Task: estimate the r²SCAN result for one C atom captured by the Ti monovacancy in CoTi (space group Pm$\bar{3}$m, No. 221) (C coordination: 2 Co + 4 Ti, one Co relocated (Co site → Ti site)) (remark: not checked against measurements; run without spin, though r2SCAN and PBEsol would make the crystal ferromagnetic; the whole cell distorts, so it may depend much on the cell's size; the whole cell distorts around the lone vacancy, so it may depend much on the cell's size; a site further from the vacancy may bind it more; the lone vacancy reconstructs, with one Co atom moved from its own site to a site of Ti).
Answer: binding energy of interstitial C to the vacancy (positive if they attract, without zero-point energy) -0.17 eV and binding energy of interstitial C to the vacancy (positive if they attract, with zero-point energy) -0.17 eV